First-principles data

HSE06 gives HfTiZn [P4/nmm] (remark: doubtful: it relaxed to a cell whose proportions differ from the given one's by over 8%) a density of states N(E) averaged over approximately E_F ± 0.2 eV of 0.491 states/eV per atom, a G_VRH of 45.42 GPa, a Young's modulus (Voigt–Reuss–Hill average) of 118.3 GPa, a C11 of 138.6 GPa, a C12 of 89.19 GPa and a C13 of 74.02 GPa.
HSE06 predicts that Ba2Zn2GePb [Amm2] has a calculated energy gap of 0.0 eV.